Simulation summary

PBEsol on r2SCAN+rVV10 geometries predicts that a freestanding (010)-oriented ZrO<sub>2</sub> thin film 6 cation layers thick, cut from the ferroelectric orthorhombic Pca2_1 phase (polar along c, 2×1 lateral cell, bare faces, 1 Al for Zr with 1 H at interstitial sites per 54 Å², at the first subsurface cation layer) (remark: not checked against measurements) has a solution energy (taking up corundum and H2O and giving off monoclinic ZrO2) of -0.317 eV per Al and a change on doping in the vacuum-level step (face near the dopants minus far face) of -0.15 eV.

one-shot HSE06 on r2SCAN+rVV10 orbitals and geometries gives a slab model of the monoclinic HfO<sub>2</sub> (001) surface (P21/c, free-standing, 6 cation layers) (2×1 cell, bare, 2 Al_Hf + 1 V_O per 53 Å² cell, dopants in the second cation layer) (remark: not checked against measurements) a solution energy (taking up corundum and giving off monoclinic HfO2) of 0.661 eV per Al.